Crystal  Case  Method  Remark  Result
amorphous In-Ga oxide (In:Ga = 1:1)  O atom (bonded to 2 In and 1 Ga; 3.37 Å from the defect) at interstitial H (charge +1; as a hydroxyl; nearest metals Ga at 2.4 Å, Ga at 2.4 Å, In at 2.8 Å, In at 2.9 Å and Ga at 3.0 Å)  HSE06 on r²SCAN geometries  such values missed their lab check; a learned potential made the glass; includes a lasting rearrangement of the glass  C_Q(¹⁷O) 4.50 MHz
amorphous Ga-Zn mixed oxide with a molar Ga-to-Zn ratio of 1:1  O atom (bonded to 1 Ga and 3 Zn; 2.51 Å from the defect) at an O vacancy with one H 2.2 Å away (charge -1; as H on metal; the missing O was bonded to 2 Ga and 2 Zn; the metals nearest to the vacant site are Ga at 1.4 Å, Ga at 1.6 Å, Zn at 2.1 Å, Zn at 2.6 Å and Zn at 2.7 Å)  DFT (r2SCAN)  such values missed their lab check; a learned potential made the glass; metals trap two of the electrons  C_Q(¹⁷O) 2.89 MHz; electric field gradient asymmetry parameter 0.36
a-In–Ga–Zn–O with cation ratio In:Ga:Zn = 2:3:1  O atom (bonded to 3 In and 1 Ga at 2.00 to 2.37 Å), undefected host, quenched structure no. 6  LAK on r²SCAN geometries  such values missed their lab check; a learned potential made the glass  C_Q(¹⁷O) 2.36 MHz
a-In–Ga–Zn–O with cation ratio In:Ga:Zn = 1:3:6  O atom (bonded to 2 Ga and 2 Zn; to 1 Ga and 2 Zn without the defect; 3.80 Å from the defect) at an O vacancy with one H 3.6 Å away (charge -1; as H on metal; the missing O was bonded to 4 Zn; the metals nearest to the vacant site are Zn at 1.6 Å, In at 1.6 Å, Zn at 1.9 Å, Zn at 3.3 Å and Zn at 3.5 Å)  DFT (r2SCAN)  such values missed their lab check; a learned potential made the glass; metals trap two of the electrons, and in HSE06 such forms are almost never as stable as charge +1  C_Q(¹⁷O) 1.89 MHz; electric field gradient asymmetry parameter 0.85
amorphous In-Ga oxide (In:Ga = 1:2)  O atom (bonded to 1 In and 2 Ga; 2.44 Å from the defect) at interstitial H (charge +1; as a hydroxyl; nearest metals Ga at 2.4 Å, In at 2.6 Å, Ga at 3.1 Å, Ga at 3.2 Å and In at 3.2 Å)  HSE06 on r²SCAN geometries  such values missed their lab check; a learned potential made the glass; includes a lasting rearrangement of the glass  C_Q(¹⁷O) 5.12 MHz
amorphous In-Ga-Zn oxide (In:Ga:Zn = 1:1:2)  O atom (bonded to 1 In and 2 Ga; to 1 In, 1 Ga and 1 Zn without the defect; 2.48 Å from the defect) at interstitial H (charge -1; as H on metal; nearest metals Zn at 1.6 Å, In at 1.9 Å, Ga at 2.5 Å, Ga at 3.0 Å and Ga at 3.4 Å)  HSE06 on r²SCAN geometries  such values missed their lab check; a learned potential made the glass; usually not the lowest form at this charge; includes a lasting rearrangement of the glass  C_Q(¹⁷O) 5.48 MHz
amorphous Ga-Zn mixed oxide with a molar Ga-to-Zn ratio of 5:1  O atom (neighbours Ga at 1.83 Å (which has 4 O), Zn at 1.91 Å (3 O), Ga at 1.99 Å (5 O); 2.87 Å from the defect) at an O vacancy holding one H (charge +1; as H on metal; the missing O was bonded to 2 Ga and 1 Zn; nearest metals Ga at 2.0 Å, Ga at 2.0 Å, Zn at 2.6 Å, Ga at 3.1 Å and Ga at 3.3 Å)  LAK on r²SCAN geometries  such values missed their lab check; a learned potential made the glass  C_Q(¹⁷O) 5.54 MHz; electric field gradient asymmetry parameter 0.26
amorphous In-Zn mixed oxide with a molar In-to-Zn ratio of 1:3  O atom (bonded to 1 In and 3 Zn; 3.49 Å from the defect) at an O vacancy (charge 0; the missing O was bonded to 2 In and 1 Zn; nearest metals In at 2.0 Å, In at 2.1 Å, Zn at 2.6 Å, Zn at 2.8 Å and Zn at 3.4 Å)  DFT (r2SCAN)  such values missed their lab check; a learned potential made the glass; it may ionize in a larger cell; the sign means little, as η is near 1  C_Q(¹⁷O) 2.30 MHz; electric field gradient asymmetry parameter 1
amorphous In-Ga mixed oxide with a molar In-to-Ga ratio of 1:5  O atom (bonded to 3 Ga; 3.70 Å from the defect) (the higher in coupling of 2 such) at an O vacancy holding one H (charge -1; as H on metal; the missing O was bonded to 4 Ga; nearest metals Ga at 1.4 Å, Ga at 1.8 Å, Ga at 2.3 Å, Ga at 2.5 Å and Ga at 3.3 Å)  LAK on r²SCAN geometries  such values missed their lab check; a learned potential made the glass; it may ionize in a larger cell; metals trap two of the electrons, and in HSE06 such forms are almost never as stable as charge +1  C_Q(¹⁷O) 5.38 MHz
a-In–Ga–Zn–O with cation ratio In:Ga:Zn = 1:4:1  O atom (bonded to 2 Ga and 1 Zn; 3.04 Å from the defect) at an O vacancy (charge 0; the missing O was bonded to 1 In, 2 Ga and 1 Zn; nearest metals Ga at 1.5 Å, Zn at 1.8 Å, In at 2.3 Å, Ga at 2.8 Å and Zn at 3.1 Å)  HSE06 on r²SCAN geometries  such values missed their lab check; a learned potential made the glass  C_Q(¹⁷O) 5.52 MHz
a-Ga₂O₃  O atom (neighbours Ga at 1.89 Å (which has 4 O), Ga at 1.93 Å (4 O), Ga at 1.98 Å (4 O); 2.02 Å from the defect) at an O vacancy (charge +2; the missing O was bonded to 3 Ga; nearest metals Ga at 2.3 Å, Ga at 2.3 Å, Ga at 2.5 Å, Ga at 3.1 Å and Ga at 3.1 Å)  DFT (r2SCAN)  such values missed their lab check; a learned potential made the glass  C_Q(¹⁷O) 5.15 MHz; electric field gradient asymmetry parameter 0.60
a-In–Ga–Zn–O with cation ratio In:Ga:Zn = 3:1:2  O atom (bonded to 3 In; 3.45 Å from the defect) at interstitial H (charge -1; as a hydroxyl; nearest metals Ga at 2.3 Å, Zn at 2.6 Å, In at 2.7 Å, Ga at 2.8 Å and In at 2.8 Å)  HSE06 on r²SCAN geometries  such values missed their lab check; a learned potential made the glass; it may ionize in a larger cell; metals trap two of the electrons, and in HSE06 such forms are almost never as stable as charge +1  C_Q(¹⁷O) 3.95 MHz
low-density a-InGaZnO₄ (ρ = 5.53 g/cm³)  O atom (bonded to 3 In; to 3 In and 1 Zn without the defect; 2.47 Å from the defect) at an O vacancy with one H 2.5 Å away (charge -1; as H on metal; the missing O was bonded to 4 In; the metals nearest to the vacant site are In at 1.9 Å, In at 2.0 Å, In at 2.5 Å, In at 2.7 Å and Ga at 3.6 Å)  LAK on r²SCAN geometries  such values missed their lab check; a learned potential made the glass; metals trap two of the electrons, and in HSE06 such forms are almost never as stable as charge +1; includes a lasting rearrangement of the glass  C_Q(¹⁷O) -4.08 MHz
amorphous In-Zn mixed oxide with a molar In-to-Zn ratio of 2:1  O atom (bonded to 3 In and 1 Zn at 2.01 to 2.23 Å), undefected host, quenched structure no. 4  r²SCAN with semicore states  such values missed their lab check; a learned potential made the glass  C_Q(¹⁷O) 2.24 MHz
a-In–Ga–Zn–O with cation ratio In:Ga:Zn = 4:2:3  O atom (bonded to 2 In and 2 Zn; 3.59 Å from the defect) at an O vacancy with one H 2.2 Å away (charge -1; as H on metal; the missing O was bonded to 2 In and 2 Ga; the metals nearest to the vacant site are In at 1.5 Å, Zn at 1.7 Å, In at 2.3 Å, Ga at 2.8 Å and Ga at 3.7 Å)  DFT (r2SCAN)  such values missed their lab check; a learned potential made the glass; metals trap two of the electrons, and in HSE06 such forms are almost never as stable as charge +1  C_Q(¹⁷O) -2.23 MHz; electric field gradient asymmetry parameter 0.25
a-In–Ga–Zn–O with cation ratio In:Ga:Zn = 3:2:1  O atom (bonded to 1 In, 1 Ga and 1 Zn at 1.83 to 2.13 Å), undefected host, quenched structure no. 3  r²SCAN with semicore states  such values missed their lab check; a learned potential made the glass  C_Q(¹⁷O) 5.08 MHz